Simulation summary

mTASK predicts that Ga₅BN₆ in P6̄2m has a hole eff. mass (directional harmonic avg.) of 1.940 m_e.